Calculated properties

## rhombohedral BaTiO3 [R3m], Mo on Ti's site
HSE results
d_NN(Mo–O) at q = +2: 1.84 angstrom
off-center distance of the Mo dopant, charge state +2: 0.15 angstrom
d_NN(Mo–O) at q = +1: 1.85 angstrom
off-center distance of the Mo dopant, charge state +1: 0.14 angstrom
d_NN(Mo–O) at q = 0: 1.96 angstrom
off-center distance of the Mo dopant, charge state 0: 0.15 angstrom